{"compound": "silicon (100)-(2×1) surface with one OH group and one hydrogen atom per dimer and the groups lined up on one side of the row", "system": "band of the bend of SiH bonded to three Si (2 modes per cell) at the reacting site before the step O-H* + HfCl4 → O-HfCl3* + HCl, 1.2 nm² surface cell", "method": "PBEsol", "remark": "not checked against measurements; rough, from few k-points", "absolute IR intensity A per cell (E ∥ surface, both directions summed) [km/mol]": 540}
{"compound": "InGaZnO4 quenched into the amorphous state at 3 K ps⁻¹", "system": "Ga atom (neighbours O at 1.80, 1.82, 1.84 and 1.93 Å; nearest metal In at 2.98 Å; 2.61 Å from the defect) at interstitial H (charge 0; as H on metal; nearest metals Zn at 1.8 Å, Ga at 2.1 Å, Ga at 2.4 Å, Ga at 2.6 Å and Ga at 3.3 Å)", "method": "LAK on r2SCAN geometries", "remark": "a learned potential made the glass; the structure isn't a minimum in HSE06; the isotropic part lacks core polarization; this form is never the stable one in HSE06", "isotropic hyperfine coupling a_iso of gallium-69 [MHz]": -24.4, "smallest-magnitude ⁶⁹Ga A-tensor principal value [MHz]": -23.6, "gallium-69 principal hyperfine parameter A of intermediate magnitude [MHz]": -24.3, "⁶⁹Ga hyperfine tensor eigenvalue of greatest magnitude [MHz]": -25.3}
{"compound": "AbbA BccB stacking configuration of a parallel GaSe bilayer", "system": "sites labeled bottom to top, uppercase for anions, external vertical electric field D/ε0, upward taken as positive, frozen geometry", "method": "LDA", "remark": "not checked against measurements", "electronic contribution to the vertical polarizability per unit area over ε_0 (field derivative of the potential step) [angstrom]": 13.50}
{"compound": "free pair of neutral yttrium and lutetium atoms", "system": "lowest electronic state found, relative to the separated-atom limit", "method": "scalar-relativistic CCSD(T)", "remark": "not checked against measurements; less sure, as one determinant describes the pair poorly", "interaction energy ΔE_int at 0.5 Å [eV]": 3231.3, "interaction energy ΔE_int at 2.6 Å [eV]": -0.617}
{"compound": "gas-phase abstraction Ni(acac)2 + OH → Ni(CH3C(O)CHC(CH2)O)(acac) + H2O", "system": "acac: acetylacetonate", "method": "transition-state theory with Eckart tunneling on ωB97M-V//ωB97X-D3(BJ)", "remark": "not checked against measurements; a ground state's spin is unsure", "log10 of the ratio of reaction rate to collision rate at 100 °C in the high-pressure limit": -4.2, "log10 of the ratio of reaction rate to collision rate at 200 °C in the high-pressure limit": -4.3, "log10 of the ratio of reaction rate to collision rate at 300 °C in the high-pressure limit": -4.3, "log10 of the ratio of reaction rate to collision rate at 400 °C in the high-pressure limit": -4.3}
{"compound": "α-cristobalite SiO2(101) with single silanols (one OH per surface Si) at 4.9 per nm²", "system": "reaction O-BCl2* + NH3 → O-BCl(NH2)* + HCl (co-reactant's ligand exchange; following O-H* + BCl3 → O-BCl2* + HCl; the grafted B is bonded to one O of the surface), 1.63 nm² supercell", "method": "ωB97M-V//r2SCAN+rVV10", "remark": "not checked against measurements", "reactant adsorption energy (negative if bound) [eV]": -1.52, "E_rxn at the most stable site found (separated products vs. separated reactants) [eV]": -0.48}
{"compound": "oxygen vacancy in amorphous In–Ga–Zn–O (In:Ga:Zn = 1:2:1)", "method": "HISS", "remark": "a learned potential made the glass; not checked against measurements", "sample-to-sample standard deviation of the long-range migration barrier out of the deepest site, charge state +2 [eV]": 0.23}
{"compound": "gas-phase reaction Ge(OEt)4 + H2O → Ge(OH)(OEt)3 + EtOH", "method": "ωB97M-V//PBE0-D3(BJ)", "remark": "not checked against measurements", "enthalpy of reaction at 298 K [kJ/mol]": 6.2, "reaction free energy at 298 K and 1 bar [kJ/mol]": -8, "reaction free energy at 500 K and 1 bar [kJ/mol]": -18, "reaction free energy at 700 K and 1 bar [kJ/mol]": -29}
{"compound": "amorphous In-Ga-O with In:Ga = 1:5", "system": "Ga atom (neighbours O at 1.87, 1.91, 2.00 and 2.09 Å; H at 1.59 Å; nearest metal Ga at 3.01 Å; 1.59 Å from the defect) at an O vacancy holding two H (charge 0; as two H on metals; the missing O was bonded to 1 In and 3 Ga; nearest metals Ga at 2.1 Å, Ga at 2.1 Å, In at 2.3 Å, Ga at 2.8 Å and In at 3.5 Å)", "method": "HSE06 on r2SCAN geometries", "remark": "such values missed their lab check; a learned potential made the glass", "⁷¹Ga C_Q [MHz]": -26.8, "asymmetry η_Q of the quadrupole coupling tensor": 0.11}
{"compound": "dissociation of adsorbed CH3NC(CH3)NCH into adsorbed CH3NC(CH3)NC and H on Cu(111)", "method": "r2SCAN+rVV10//rev-vdW-DF2", "remark": "not checked against measurements", "surface reaction energy ΔE, each adsorbate in its own cell [eV]": 0.12}
{"compound": "gas-phase ion-pair formation e⁻ + Co(MeCp)(CO)2 → Co(CO)2⁺ + MeCp⁻ + e⁻", "method": "PBE0-D3(BJ)//ωB97X-D3(BJ)", "remark": "not checked against measurements", "thermochemical onset at 0 K [eV]": 8.65}
{"compound": "gaseous IrMeF3", "system": "name: trifluoro(methyl)iridium", "method": "ωB97M-V//ωB97X-D3(BJ)", "weight of Ir-centered 5d orbitals in the relaxed anion's excess-electron orbital [%]": 80, "weight of F-centered 2p orbitals in the relaxed anion's excess-electron orbital [%]": 15, "root-mean-square radius of the excess electron's orbital at the optimized anion geometry [angstrom]": 1.3}
{"compound": "β-Si3N4(0001) with no adsorbed species", "system": "band of the N-C stretch of CH2 bonded to C and N (mixed with the N-C stretch of CH3 bonded to N; skeletal bend at Si bonded to four N; the highest in wavenumber of 3 such; one mode per cell) at the reacting site after the step Hf(NEtMe)4 → Hf(NEtMe)3* + NEtMe*, 1.5 nm² surface cell", "method": "rev-vdW-DF2", "remark": "such values missed their lab check in r2SCAN+rVV10; the product may have lower forms", "harmonic normal-mode frequency [cm⁻¹]": 1169}
{"compound": "(10-10) 180° domain wall in wurtzite Al0.500Sc0.250Ga0.250N", "system": "zigzag inversion domain wall IDB*, one random distribution of the alloying elements, 216 sites in the model", "method": "r2SCAN+rVV10", "unit-cell parameter a in the single-domain state [angstrom]": 3.232, "monodomain lattice parameter c [angstrom]": 5.083}
{"compound": "corundum (aluminium oxide)", "system": "C_O–Si_Al complex, defect charge -3, C1 point symmetry", "method": "r²SCAN", "C-Si bond distance at the defect site [angstrom]": 1.702, "total spin magnetic moment [μ_B]": 0}
{"compound": "monoclinic hafnium dioxide", "space_group": "No. 14", "system": "Fe_Hf center, ground-state configuration in each charge state", "method": "r²SCAN", "remark": "the spin is unsure; not checked against measurements", "acceptor level (-1/0) above E_v [eV]": 0.60, "pressure dependence of the (0/-1) level above E_V, d(E_T − E_V)/dP [meV/GPa]": 12, "d[E_C − ε(0/-1)]/dP [meV/GPa]": -6}